{"formula": "RbKAuAs", "sg": "P21/m, #11", "xc": "MACE-MPA-0 (machine-learned potential)", "frequency of the lowest Γ-point optical mode (negative values denote imaginary frequencies) [1/cm]": 35.75}
{"formula": "Na2Ge2O5", "sg": "C2/m, #12", "xc": "GGA-PBEsol", "frequency of the lowest Γ-point optical mode (negative values denote imaginary frequencies) [1/cm]": -126.1, "mean electronic dielectric constant ε∞": 3.235, "long-wavelength refractive index n∞ averaged over polarisation directions": 1.798}
{"formula": "Hf3TiRh2", "sg": "P4/mmm, #123", "xc": "PET-MAD-S 1.6 (machine-learned potential)", "frequency of the lowest Γ-point optical mode (negative values denote imaginary frequencies) [1/cm]": 63.96}
{"formula": "ScLaPt2Al2", "sg": "P-3m1, #164", "xc": "r²SCAN", "frequency of the lowest Γ-point optical mode (negative values denote imaginary frequencies) [1/cm]": 66.25}
{"formula": "ScAgO2", "sg": "P63/mmc, #194", "xc": "r²SCAN", "frequency of the lowest Γ-point optical mode (negative values denote imaginary frequencies) [1/cm]": 27.96, "directionally averaged lattice thermal conductivity κL at room temperature [W/(m·K)]": 25.61, "κ_lat ⊥ c at room temperature [W/(m·K)]": 21.36, "c-axis κ_lat at room temperature [W/(m·K)]": 34.09, "mean κ_lat of the monoisotopic crystal at room temperature [W/(m·K)]": 25.73}
{"formula": "Zn4SeTe3", "sg": "Pmm2, #25", "xc": "N12", "frequency of the lowest Γ-point optical mode (negative values denote imaginary frequencies) [1/cm]": 50.56}
{"formula": "Sc2Se", "sg": "I4/mmm, #139", "xc": "r²SCAN", "frequency of the lowest Γ-point optical mode (negative values denote imaginary frequencies) [1/cm]": 119.2}
{"formula": "Rb2KTlI4", "sg": "P2/m", "case": "+1.2% uniaxial strain along [100]", "xc": "r²SCAN", "frequency of the lowest Γ-point optical mode (negative values denote imaginary frequencies) [1/cm]": 23.53, "mean electronic dielectric constant ε∞": 3.120, "long-wavelength refractive index n∞ averaged over polarisation directions": 1.766}
{"formula": "Cu3Sc3SeS5", "sg": "P31m, #157", "xc": "r²SCAN", "frequency of the lowest Γ-point optical mode (negative values denote imaginary frequencies) [1/cm]": 38.67}
{"formula": "Pt3Al", "sg": "Pm-3m, #221", "case": "-2.25% axial strain along [111] at fixed cross-section", "xc": "GGA-PBEsol", "frequency of the lowest Γ-point optical mode (negative values denote imaginary frequencies) [1/cm]": 105.2}
{"formula": "Be3CdS3Se", "sg": "R3m", "xc": "PET-MAD-S 1.6+D3(BJ) (machine-learned potential)", "frequency of the lowest Γ-point optical mode (negative values denote imaginary frequencies) [1/cm]": 46.72, "directionally averaged lattice thermal conductivity κL at room temperature [W/(m·K)]": 12.46, "κ_lat ⊥ c at room temperature [W/(m·K)]": 16.89, "c-axis κ_lat at room temperature [W/(m·K)]": 3.597, "mean κ_lat of the monoisotopic crystal at room temperature [W/(m·K)]": 12.86}
{"formula": "Ti3Mo2Pt", "sg": "P4/mmm, #123", "xc": "PET-OMat-S (machine-learned potential)", "frequency of the lowest Γ-point optical mode (negative values denote imaginary frequencies) [1/cm]": 59.76}